With r2SCAN on r2SCAN+rVV10 geometries, we obtain for a freestanding ZrO2 membrane with (011) faces and 8 cation layers, derived from the antipolar orthorhombic Pbca polymorph (bare slab, Miller indices for a 10.1 × 5.3 × 5.1 Å cell) (remark: not checked against measurements) a specific surface energy (mean of both faces) of 1.7 J/m², a relative energy ΔE referenced to monoclinic P21/c bulk of 530.9 meV per cation, a ΔE_bulk of the parent phase relative to the m-phase (P21/c) of 39.8 meV per cation and a magnitude of the vacuum potential step across the slab of 0.01 eV.
With one-shot HSE06 on r2SCAN+rVV10 orbitals and geometries, we obtain for a free-standing (-111) slab of monoclinic (P21/c) HfO2 with 5 cation layers (HCl coverage of 1 per 44 Å² on each side) (remark: not checked against measurements) a specific surface energy (mean of both faces, relative to the crystal and free HCl at 0 K) of 0.5 J/m², a formation energy relative to monoclinic P21/c bulk and gas-phase HCl at 0 K of 125.0 meV per cation and an energy of adsorption on the initially bare film, per HCl (negative when energetically favoured) of -1.823 eV.
Calculations on a Pca2_1 Hf0.5Zr0.5O2 (111) slab in vacuum (4 cation layers) (c as the polar axis, Hf layers alternating with Zr layers, 45 Å² surface cell with 1 H⁺ bound to the negative side and 1 OH⁻ to the positive side) with r2SCAN on r2SCAN+rVV10 geometries (remark: not checked against measurements) yield a specific surface energy (mean of both faces, relative to the crystal and free H2O at 0 K) of 1.0 J/m², a formation energy relative to monoclinic P21/c bulk and gas-phase H2O at 0 K of 412.5 meV per cation, a ΔE_bulk of the parent phase relative to the m-phase (P21/c) of 54.6 meV per cation and an adsorption energy ΔE_ads of H2O on the bare slab, normalized per pair of surface charges added (negative if stabilizing) of -2.116 eV.
With PBEsol on r2SCAN+rVV10 geometries, we obtain for an isolated Al2O3(100) slab of 6 cation layers built from the θ phase (C2/m) (planes indexed in a 11.8 × 2.9 × 5.6 Å lattice, (2×1) surface mesh, loading of 2 NH3/33 Å² on each face) (remark: not checked against measurements) a specific surface energy (mean of both faces, relative to the crystal and free NH3 at 0 K) of 0.1 J/m², an energy relative to bulk corundum (α phase, R-3c) and isolated NH3 at 0 K of 115.3 meV per cation, an energy of the crystal that it was cut from relative to the bulk α (corundum, R-3c) phase of 94.7 meV per cation and an energy of adsorption on the initially bare film, per NH3 (negative when energetically favoured) of -0.619 eV.
With LDA on r2SCAN+rVV10 geometries, we obtain for a free-standing (0001) film of 9 cation layers cut from layered hexagonal (P63/mmc) AlN (indexed on a 3.3 × 3.3 × 4.1 Å cell, bare) (remark: not checked against measurements) a specific surface energy (mean of both faces) of 1.1 J/m², a relative energy (bulk P63mc wurtzite taken as zero) of 322.4 meV per cation, an energy of the crystal that it was cut from relative to the bulk wurtzite (P63mc) phase of 177.8 meV per cation and a magnitude of the vacuum potential step across the slab of 0.00 eV.
With LDA on r2SCAN+rVV10 geometries, we obtain for a substrate-free film of 10 cation layers cut parallel to (11-20) from a wurtzite-type ZnO crystal (P63mc) (O → NH substitution, 1 per 29 Å² on each side) (remark: not checked against measurements) a specific surface energy (mean of both faces, relative to the crystal and free NH3 and H2O at 0 K) of 1.3 J/m², an energy relative to the bulk wurtzite (P63mc) phase and free NH3 and H2O at 0 K of 239.8 meV per cation and a substitution energy relative to the clean slab, per O replaced by NH, with NH3 as reactant and H2O as by-product (negative if exothermic) of 0.184 eV.
Calculations on a free-standing (100) film of 7 cation layers cut from body-centred tetragonal (P42/mnm) GaN (bare slab, Miller indices for a 5.5 × 5.5 × 3.2 Å cell) with LDA on r2SCAN+rVV10 geometries (remark: not checked against measurements) yield a specific surface energy (mean of both faces) of 1.3 J/m², a relative energy (bulk P63mc wurtzite taken as zero) of 330.8 meV per cation, an energy of the crystal that it was cut from relative to the bulk wurtzite (P63mc) phase of 124.9 meV per cation and a magnitude of the vacuum potential step across the slab of 0.00 eV.
Calculations on the (301) surface of RuAl (Pm-3m) (unreconstructed, vicinal to Al-ended (100), lowest-energy edge termination in PBEsol at midway chemical potentials, whose least coordinated atom is Al with 6 neighbours, with 0.5 more Al atoms per period than the crystal and its terraces would have) with LDA on rescaled PBEsol geometries (remark: not checked against measurements) yield a specific surface energy (chemical potentials midway between the pure elements' limits) of 1.9 J/m².
With DFT-PBEsol, we obtain for the (701) surface of Al (Fm-3m) (unreconstructed, vicinal to (100)) (remark: not checked against measurements) a specific surface energy of 1.2 J/m². Experimentally, Al (Fm-3m) has a mean surface energy of 1.1 J/m² (300 K, approximate).
Calculations on a free-standing (0001) film of 4 cation layers cut from hexagonal (P-3m1) La2O3 (clean surfaces, biaxial strain ε = +2%, indices of the 3.9 × 3.9 × 6.1 Å bulk cell) with HSE06 on r2SCAN+rVV10 geometries (remark: not checked against measurements) yield a specific surface energy (mean of both faces, relative to the equally strained crystal) of 0.8 J/m², an energy relative to the bulk hexagonal (P-3m1) phase without strain of 386.3 meV per cation, an energy of the equally strained crystal that it was cut from relative to the bulk hexagonal (P-3m1) phase without strain of 30.4 meV per cation and a magnitude of the vacuum potential step across the slab of 0.00 eV.
Calculations on a free-standing brookite TiO2(100) slab with 6 cation layers (indexed in a 9.2 × 5.4 × 5.1 Å basis, double-sided NH3 adsorption, 1 per side per 28 Å² cell) with r2SCAN on r2SCAN+rVV10 geometries (remark: not checked against measurements) yield a specific surface energy (mean of both faces, relative to the crystal and free NH3 at 0 K) of 0.4 J/m² and an energy of adsorption on the initially bare film, per NH3 (negative when energetically favoured) of -1.365 eV.
Calculations on a free-standing α-Ga2O3(0001) slab (corundum, R-3c) with 6 cation layers (indexed in a 5.0 × 5.0 × 13.4 Å basis, double-sided H2O adsorption, 1 per side per 22 Å² cell) with one-shot HSE06 on r2SCAN+rVV10 orbitals and geometries (remark: the same calculation in r2SCAN+rVV10 missed its lab check) yield a specific surface energy (mean of both faces, relative to the crystal and free H2O at 0 K) of 0.3 J/m² and an energy of adsorption on the initially bare film, per H2O (negative when energetically favoured) of -1.091 eV.
With RPBE on rescaled PBEsol geometries, we obtain for the (6 -1 1) free surface of NiAl (Pm-3m) (unreconstructed, vicinal to Al-ended (100), third lowest-energy edge termination in PBEsol at midway chemical potentials, whose least coordinated atom is Al with 4 neighbours, with 1 more Al atom per period than the crystal and its terraces would have) (remark: not checked against measurements) a specific surface energy (chemical potentials midway between the pure elements' limits) of 2.2 J/m².